DFT results

Compound	Space group	System	Method	Remark	Result
YNiAl2(170)	Cmcm	nonmagnetic calculation	r2SCAN	-	E_surf 1.55 J/m²
V2MoSi	P4_2/mmc	-	r2SCAN	-	elastic shear modulus 129 GPa; elastic modulus 326 GPa
LuPaO4	P4/mmm	-	HSE06	-	mean atomic volume 12.5 Å³ per atom
TiSn2GeO6	R3m	-	r2SCAN	-	magnetization M 0.00 μB/atom
MgZnTe2	R3m	-	HSE06	-	calculated VBM–CBM gap 2.46 eV
YBiO4	C2/c	-	r2SCAN+rVV10	-	elastic shear modulus 81 GPa; elastic modulus 207 GPa
LaCd2ZnP3	P63/mmc	-	r2SCAN+rVV10	-	ρ 5.41 g/cc; energy above the convex hull of competing phases -1 meV per atom; E_coh per atom 3.44 eV/atom
calcium zirconate(0001)	R-3	-	r2SCAN	-	E_vac − E_VBM 4.38 eV
HgTe2	P3_221	-	HSE06	-	calculated VBM–CBM gap 1.39 eV
Rb2BaSnTe4	P2_12_12_1	temperature: 300	Boltzmann equation in r2SCAN+rVV10	-	mean phonon Γ/ω (r2SCAN+vdW, 300 K) 8.4 %
Sr4CrV3O12	Cmmm	-	PBEsol+U, on the structure from r2SCAN+U	-	high-frequency dielectric constant ε_∞ 10.03
α-germanium monosulfide(001)	-	-	r2SCAN+D4	-	E_surf 0.33 J/m²
SmHgW2O8	P-1	-	the Bethe-Salpeter equation (on r2SCAN's bands)	-	BSE binding energy of the lowest singlet exciton 0.635 eV; first bright exciton energy above S_1 0.000 meV; energy difference ΔE between the first non-dark singlet state and the lowest singlet state 0.000 meV; total oscillator strength per unit volume of the lowest-energy bright exciton 1.25 per nm³; oscillator strength of the first bright exciton along its strongest polarization direction 3.8 per nm³; energy of the lowest singlet exciton relative to the lowest triplet 460.1 meV
Zn2TaN3	Imm2	gap: HSE06, wavelength: 589, thickness: 500	r2SCAN	-	calculated Kane energy at the minimum direct band gap 1.96 eV
Li2BaSiS4	I-42m	-	PBEsol	-	magnetization M 0.00 μB/atom
Nb5TcNi2B6	Cm	-	PBEsol	-	mean atomic volume 10.8 Å³ per atom
Ni3Ti-type ZrPd3	-	-	r2SCAN+rVV10	-	ρ 10.78 g/cc; energy above the convex hull of competing phases -146 meV per atom; E_coh per atom 5.68 eV/atom; density of states at the Fermi level 0.191 per eV per atom
MgCu9Sn2	P-4m2	-	r2SCAN	-	calculated VBM–CBM gap 0.00 eV
NaPrGeTeS2(11-20)	P3m1	-	r2SCAN+rVV10	-	E_surf 0.78 J/m²
CsTe2O6	R-3m	temperature: 300	r2SCAN	-	maximum directional lattice thermal conductivity at room temperature from the Boltzmann transport equation with r2SCAN 2.58 W/m-K; mean κ_lat at room temperature with no phonon–isotope scattering (r2SCAN phonon BTE) 2.57 W/m-K; fractional four-phonon contribution to the inverse lifetime of heat-carrying phonons at room temperature from Boltzmann transport theory at the r2SCAN level 17.1 %; Λ_50 at room temperature (phonon BTE, r2SCAN) 11.1 nm; κ_L along a at room temperature (BTE, r2SCAN) 2.58 W/m-K; component of the lattice thermal conductivity tensor along b at room temperature (DFT-r2SCAN, BTE) 2.58 W/m-K
Na3CaFe2(PO4)3	R-3c	-	r2SCAN+U	without LO-TO splitting	highest-frequency Γ mode without LO–TO splitting 1137 cm⁻¹
TiNi6Be2Ga3	P4mm	-	r2SCAN	the magnetic order is undecided	magnetization M 0.17 μB/atom
Ba8O7	R-3m	-	optB86b-vdW	-	formation enthalpy -2.55 eV/atom
Ti2Nb	P6/mmm	-	r2SCAN	-	bulk modulus K 125 GPa